Computed values

Task: estimate the r2SCAN ΔSCF on r2SCAN+rVV10 geometries result for a surface Ru atom (bonded to H, 6 Al and 4 Ru, and to C of the adsorbate; 0.1 Å above the adsorbate-free surface's top heavy atom) beside intact adsorbed pyridine on bare RuAl(110) (coverage 1.00 per nm²) (remark: its lab check passed, but had no case like this; its calibration, in a metal, may not carry over).
Answer: binding energy Eb of the ruthenium 3d5/2 level with respect to the Fermi energy after calibration to one experimental line 278.78 eV

Task: estimate the PBE0-D3(BJ) result for gaseous ZnH.
Answer: dipole moment 0.49 D, E(HOMO) -5.47 eV, theoretical ΔE_HOMO-LUMO 3.16 eV, zero-point correction 9.4 kJ mol⁻¹, S° at T = 298 K 204 J/(mol K) and harmonic ν̃ of the most intense IR band 1575 cm-1

Task: estimate the rev-vdW-DF2//r2SCAN+rVV10 result for the etch step *Ni + *OH + HCl(g) → *Ni-Cl + H2O(g) (HCl turning OH into H2O; once the site has reacted with 1 HCl) on adsorbate-free NiO(100) (1.38 nm² cell) (remark: not checked against measurements; a barrierless path may exist; no Hubbard U).
Answer: activation energy from the adsorbed state 0.44 eV, ETS relative to the separated reactants -0.02 eV and barrier for the reverse step, starting from the adsorbed products 0.22 eV

Q: What does r2SCAN give for an O atom (bonded to 1 In, 1 Ga and 1 Zn; 3.28 Å from the defect) at interstitial H (charge -1; as H on metal; nearest metals In at 1.9 Å, In at 2.3 Å, Ga at 3.2 Å, In at 3.2 Å and In at 3.3 Å) in InGaZnO4 in a low-density amorphous state at 5.53 g/cm³ (remark: not checked against measurements; a learned potential made the glass; usually not the lowest form at this charge; without the cell's charged background, about 0.2 eV higher per unit of positive charge; with the core hole its sign may differ)?
A: The initial-state ΔBE(O 1s) vs. the O mean in the defect-free film is -0.21 eV and the initial-state oxygen 1s core-electron binding energy minus that of the same atom without the defect is 0.01 eV.

Q: What does RPBE ΔSCF on r2SCAN+rVV10 geometries give for a surface Si atom (bonded to 4 Ni and Si, and to Ga of the adsorbate; 0.2 Å above the adsorbate-free surface's top heavy atom; one of 2 alike) beside reacted GaCl3 (split into Cl2Ga (on Ni and Si) and Cl (on Si)) on clean NiSi(010) surface (indexed in Pnma with b as the shortest axis) (coverage 0.89 per nm²) (remark: its lab check passed, but had no case like this; the thin slab distorts; the surface is metastable, as it has a lower form; other products may be lower)?
A: The binding energy Eb of the silicon 2p3/2 level with respect to the Fermi energy after calibration to one experimental line is 99.01 eV and the binding energy offset of the silicon 2p3/2 photoemission peak from the substrate's own peak is -0.67 eV.

Q: What does r2SCAN-D4//ωB97X-D3(BJ) give for the gas-phase dissociative electron attachment e⁻ + Si(CH2Ph)F3 → SiF3 + CH2Ph⁻ (remark: not checked against measurements)?
A: The 0 K thermochemical threshold energy is 2.62 eV.

Q: What does HISS give for As substituting for O (As_{O}) in baddeleyite-type hafnia (on the O site with 4 Hf neighbours at a mean 2.20 Å, net spin 0 μB at charge +5 and 1 μB at charge +4, in a metastable form at charge +5) (remark: it has rearranged away from the named sites; one charge is never the lowest (negative U); an unsure charge correction; such values missed their lab check)?
A: The E(q = +5, Req of q = +4) − E(q = +5, Req of q = +5) is 1.83 eV, the Huang–Rhys factor S for relaxation in charge state +5 from the geometry of charge state +4 is 63, the effective harmonic phonon energy of the q = +5 potential energy curve in the +5/+4 configuration coordinate diagram is 26 meV, the E(q = +4, Req of q = +5) − E(q = +4, Req of q = +4) is 3.12 eV, the Huang–Rhys factor S for relaxation in charge state +4 from the geometry of charge state +5 is 120 and the effective harmonic phonon energy of the q = +4 potential energy curve in the +5/+4 configuration coordinate diagram is 24 meV.

Q: What does transition-state theory on optB88-vdW//r2SCAN+rVV10 give for ZrCl4 adsorbed on a full inhibitor layer of butanethiol (bound by BuSH → C4H9* + S* + ½ H2; 2.7 per nm²), less one molecule per cell, on bare W(110) surface (1.48 nm² cell, gas at 10 Pa) (remark: not checked against measurements; with estimated vibrations)?
A: The log10 of the fractional coverage of physisorbed or chemisorbed intact molecules in equilibrium with the gas at 250 °C, not counting reactions is 0.0.

Task: estimate the PBEsol + Landauer transport result for the Σ11 (995)/(-3 -3 13)[1-10] asymmetric tilt grain boundary in fcc Rh (remark: the same calculation in r2SCAN missed its lab check; a lower structure may exist; may depend on the cell's size).
Answer: specific resistance (resistance × area) 0.365 fΩ m², electron reflection coefficient R (mean), (995) side incidence 44.1 %, electron reflection coefficient R (mean), (-3 -3 13) side incidence 47.0 % and Landauer G/A 1.250 ×10¹⁵ S/m²

Task: estimate the HISS result for a H–As defect pair (H_{i}–As_{Si}) in alpha-quartz silica [P3221] (net spin 1 μB at charge -1 and 0 μB at charge -2, in a metastable form at charge -1) (remark: one charge is never the lowest (negative U); the pair isn't bound at some charges; such values missed their lab check).
Answer: vertical absorption energy for exciting an electron from the defect at charge -2 to the conduction band 3.95 eV and vertical emission energy for radiative capture of a hole by the defect in charge state -2 5.03 eV

Task: estimate the optB88-vdW//r2SCAN+rVV10 result for the reaction [C3H4F3S]* + MoO2Cl2 → Cl* + [C3H4F3S]MoO2Cl at a full inhibitor layer of CF3C2H4SH (bound by CF3C2H4SH + NH2* → C3H4SF3* + NH3; 3.4 per nm²), less one molecule per cell, on amorphous Si3N4 film surface with NH2 and NH site densities of 4.3 and 4.3 nm⁻², respectively (1.16 nm² cell) (remark: not checked against measurements; a higher saddle may lie on the way; a lower path may exist; an unconfirmed saddle; its edge-sharing tetrahedra may be unusually reactive; one patch of a glass that a learned potential made; the reference layer relaxed to a lower form; the slab has a lower form).
Answer: apparent activation energy relative to the separated reactants 0.74 eV and activation barrier from the adsorbed state 1.63 eV

Q: What does rev-vdW-DF2 with HSE06 band edges give for Ru substituting for Ga (Ru_{Ga}) in gallium antimonide (with the pure elements as reservoirs) (remark: an unsure finite-size correction; not checked against measurements)?
A: The defect formation enthalpy with the Fermi energy at midgap is 1.99 eV and the defect charge state q (EF at midgap) is 0.00 e.

Task: estimate the r2SCAN result for P substituting for Ga (P_{Ga}) in gallium nitride.
Answer: shortest P–N separation, defect charge +2 1.70 angstrom and off-centre displacement of the P atom at charge +2 0.00 angstrom

Q: What does transition-state theory on r2SCAN+rVV10 give for the etch step Br2(g) → Br (near the surface, with no covalent bond to it) + Br (on its neighbour Si), with none of the surface's bonds parted, where Br isn't free, but shares its unpaired electron with Br, 2.9 Å away (the first reaction of Br2 near the Si-Si back bond of (*Si)2(*SiBr)SiBr) on mono-Br-terminated Si(100)-(2×1) (one Br bonded to each dimer atom) (1.18 nm² cell) (remark: this method missed its lab check on barriers; a higher saddle may lie on the way; a lower path may exist; a spin crossing wasn't calculated; a structure isn't fully relaxed; another bond may react more easily; the saddle may be that of another motion)?
A: The log10 of the rate of passing over the activation barrier in s⁻¹ per available site, gas reactant at 1 Torr, 25 °C is -19.1, the log10 of the rate of passing over the activation barrier in s⁻¹ per available site, gas reactant at 1 Torr, 250 °C is -9.7, the log10 of the rate of passing over the activation barrier in s⁻¹ per available site, gas reactant at 1 Torr, 600 °C is -4.6, the lg(k/s⁻¹) at 25 °C, reactant already adsorbed is -12.5, the lg(k/s⁻¹) at 250 °C, reactant already adsorbed is -1.7 and the lg(k/s⁻¹) at 600 °C, reactant already adsorbed is 4.1.

Task: estimate the harmonic transition-state theory on optB88-vdW//rev-vdW-DF2 result for the CH2CHCH2 + O → CH2CHCH + OH reaction with all species adsorbed on Mo(110) (remark: the same calculation in rev-vdW-DF2 missed its lab check on barriers).
Answer: log10 k_fwd (s⁻¹ per site, unit coverages) at 200 °C -1.1, log10 k_fwd (s⁻¹ per site, unit coverages) at 300 °C 1.4, log10 k_fwd (s⁻¹ per site, unit coverages) at 400 °C 3.2 and 300 °C reverse rate constant per site at unit coverages, log10(k/s⁻¹) 7.9

Q: What does LAK on r2SCAN geometries give for an O atom (bonded to 2 Ga and 1 Zn; 3.12 Å from the defect) at an O vacancy holding one H (charge -1; as H on metal; the missing O was bonded to 1 Ga and 3 Zn; nearest metals Ga at 1.5 Å, Zn at 1.7 Å, Zn at 1.8 Å, Zn at 2.0 Å and Ga at 3.3 Å) in gallium zinc oxide (amorphous, 1 Ga per 1 Zn) (remark: such values missed their lab check; a learned potential made the glass; metals trap two of the electrons, and in HSE06 such forms are almost never as stable as charge +1)?
A: The electric quadrupole coupling constant C_Q of the O-17 nucleus is 5.75 MHz.

Task: estimate the r2SCAN result for H diffusion in bulk hcp Ru (remark: this method missed its lab check).
Answer: Q = E_f + Em (E_f = 0 if no defect must form) 0.52 eV

Task: estimate the HSE06 result for tetragonal (P42/nmc) ZrO2 with Ce on 12.5% of the cation sites, the dopants occupying adjacent cation planes in turn, normal to the b axis of the polar phase (stress-free, Zr28Ce4O64 cell) (remark: not checked against measurements).
Answer: shortest lattice parameter of the pseudocubic cell 5.118 angstrom, median of the three pseudocubic lattice parameters 5.121 angstrom and longest pseudocubic lattice parameter 5.235 angstrom

Q: What does optB86b-vdW on r2SCAN geometries give for Al in an interstitial position (Al_{i}) in Ti2CN [I41/amd] (an ordered alloy) (remark: not checked against measurements)?
A: The heat of solution of Al from bulk aluminum is 7.30 eV.

Task: estimate the r2SCAN result for SiGe (F-43m) at a substitutional Al doping level of 3.7×10²⁰ cm⁻³ (Si-site dopant fraction x = 1.56%) (ordered alloy, periodic array of neutral dopants, at the undoped r2SCAN lattice, no spin-orbit coupling) (remark: not checked against measurements).
Answer: energy difference between the valence band edge and the Fermi level (Ev − EF) 0.185 eV and height of the conduction-band minimum (CBM) above the Fermi energy 0.924 eV

Q: What does HSE06 on r2SCAN+rVV10 geometries give for a van der Waals heterostructure of monolayer MoSe2 on polar monolayer In2S3 (α-In2Se3 structure) (2×2 on √3×√3 cells, rotated by 30°, the polar layer strained to fit, the polar layer's dipole away from MoSe2, which lies on its sixfold side) (remark: not checked against measurements)?
A: The theoretical energy gap is 0.34 eV.

Task: estimate the LDA on r2SCAN+rVV10 geometries result for an isolated slab with 8 metal-atom layers built from bulk P42/nmc Hf0.5Zr0.5O2 in the (100) orientation (indexed on a 3.6 × 3.6 × 5.2 Å cell, Hf and Zr in alternate planes, at +3% biaxial strain, bare) (remark: not checked against measurements).
Answer: bulk energy difference ΔE (equally strained parent crystal minus unstrained monoclinic P21/c) 166.7 meV per cation

Task: estimate the LAK on r2SCAN geometries result for an O atom (neighbours Ga at 1.88 Å (which has 4 O), In at 2.22 Å (5 O), In at 2.23 Å (6 O), In at 2.37 Å (6 O); 3.46 Å from the defect) at an O vacancy (charge +1; the missing O was bonded to 2 In and 1 Ga; nearest metals In at 1.9 Å, In at 2.0 Å, Ga at 2.3 Å, Ga at 3.6 Å and Ga at 3.6 Å) in indium gallium oxide (amorphous, 1 In per 1 Ga) (remark: a learned potential made the glass; this form is never the stable one in HSE06).
Answer: s-projected atomic spin population (PAW sphere) 0.005 electrons and p spin population ρp inside the atom's PAW sphere 0.043 electrons

Q: What does optB88-vdW//rev-vdW-DF2 give for the reaction IrI3* → IrI2* + I* on Si-terminated IrSi(011) (axes b < a < c) (remark: this method puts whole depositions too far uphill)?
A: The ΔE_rxn (species adsorbed separately) is -0.51 eV.

Q: What does HSE06 on r2SCAN geometries give for an In atom (bonded to 5 O; to 4 O without the defect; 2.72 Å from the defect) at interstitial H (charge -1; as a hydroxyl; nearest metals Zn at 2.4 Å, Zn at 2.6 Å, In at 2.7 Å, In at 2.7 Å and Zn at 2.8 Å) in amorphous In-Ga-Zn oxide (In:Ga:Zn = 2:1:3) (remark: such values missed their lab check, which had only other elements; a learned potential made the glass; it may ionize in a larger cell; metals trap two of the electrons, and in HSE06 such forms are almost never as stable as charge +1; includes a lasting rearrangement of the glass)?
A: The ¹¹⁵In quadrupolar coupling constant C_Q is -286 MHz.

Q: What does HSE06 on r2SCAN geometries give for an O atom (bonded to 1 In, 1 Ga and 1 Zn at 1.79 to 2.05 Å) in amorphous multicomponent oxide with In, Ga and Zn cations in a mole ratio of 4:2:3 (defect-free, quenched sample 2) (remark: such values missed their lab check; a learned potential made the glass; the sign means little, as η is near 1)?
A: The electric quadrupole coupling constant C_Q of the O-17 nucleus is -3.71 MHz.

Q: What does rev-vdW-DF2 give for the band of the bend of OH bonded to Mo (mixed with the Mo-O stretch of O bonded to Al and Mo; one mode per cell) at the reacting site after the step O-MoF5* + H2O → O-MoF4(OH)* + HF (earlier: MoF6 binds at O-H and loses F as HF) on hydroxylated α-Al2O3(0001), with 15.3 bridging OH per nm² (1.4 nm² cell) (remark: such values missed their lab check in r2SCAN+rVV10; the product may have lower forms)?
A: The harmonic normal-mode frequency is 783 cm-1.

Q: What does transition-state theory on r2SCAN+rVV10 (no better than guessing on published processes) give for the initial uptake of MoO2Cl2 with no inhibitor on clean (0001) surface of cobalt in comparison with amorphous HfO2 bearing 6.7 OH per square nanometer (precursor at 10 Pa) (remark: this method missed its lab check on sticking probabilities; first steps on ideal surfaces, not a film's selectivity; one patch of a glass that a learned potential made; this approach missed its lab check on selectivity; uptake on Co(0001) may be too high)?
A: The base-10 logarithm of the uptake rate on Co(0001) relative to HfO2 at 250 °C is 0.0, the base-10 logarithm of the uptake rate on Co(0001) relative to HfO2 at 400 °C is 0.0 and the base-10 logarithm of the uptake rate on Co(0001) relative to HfO2 at 550 °C is 0.0.

Task: estimate the scalar-relativistic MP2 result for a pair of neutral Mn and Xe atoms in vacuum (lowest electronic state found, relative to the separate atoms) (remark: not checked against measurements).
Answer: E_int at R = 2.8 Å 0.630 eV, E_int at R = 3 Å 0.376 eV, E_int at R = 3.25 Å 0.185 eV, E_int at R = 3.5 Å 0.077 eV and E_int at R = 3.75 Å 0.020 eV

Task: estimate the dielectric-dependent range-separated hybrid r2SCAN result for C-for-S substitution in a freestanding monolayer of GaS (remark: such values missed their lab check).
Answer: trap level Et − Ev (+1/0) 0.71 eV, trap depth Ec − Et (+1/0) 3.58 eV, ε(+1/0) vs. vacuum -6.62 eV, trap level Et − Ev (0/-1) 2.18 eV, trap depth Ec − Et (0/-1) 2.11 eV and ε(0/-1) vs. vacuum -5.16 eV

Task: estimate the ωB97M-V//PBE0-D3(BJ) result for the gas-phase reaction PtMe2(cod) + H2O → PtMe(OH)(cod) + CH4 (cod: 1,5-cyclooctadiene) (remark: not checked against measurements).
Answer: 298 K reaction enthalpy -24.5 kJ mol⁻¹, G(products) − G(reactants) at 298 K and 1 bar -22 kJ mol⁻¹, G(products) − G(reactants) at 500 K and 1 bar -19 kJ mol⁻¹ and G(products) − G(reactants) at 700 K and 1 bar -17 kJ mol⁻¹

Q: What does r2SCAN+rVV10 give for a free-standing (001) film of 4 cation layers cut from tetragonal (P42/nmc) ZrO2 (indexed on a 3.6 × 3.6 × 5.2 Å cell, with 2 H2O taken up on each face per 26 Å² cell) (remark: not checked against measurements; the film left that phase as it relaxed, and what it became depends on the search)?
A: The slab energy in excess of the bulk crystal and free H2O at 0 K, divided by the total area of both surfaces is -0.186 J/m² and the E_form from bulk monoclinic P21/c and free molecular H2O at 0 K is -14.0 meV per cation.